Q: What does r²SCAN ΔSCF on r²SCAN+rVV10 geometries give for a surface Cu atom (bonded to 7 Cu, and to C of the adsorbate; 0.1 Å above the adsorbate-free surface's top heavy atom; one of 2 alike) beside the adsorbed product of the step ZnEt2 → ZnEt* + Et* on Cu(110) (clean surface) (coverage 0.93 per nm²) (remark: its lab check passed, but had no case like this; the product may have lower forms)?
A: The core-level Cu 2p3/2 binding energy (from the Fermi level, calibrated to one measured line) is 932.49 eV, the core-level Cu 2p3/2 binding-energy shift (relative to the substrate's own line) is -0.31 eV, the initial-state part of the Cu 2p3/2 shift (relative to the substrate's own line) is -0.38 eV and the final-state (screening) part of the Cu 2p3/2 shift (relative to the substrate's own line) is 0.07 eV.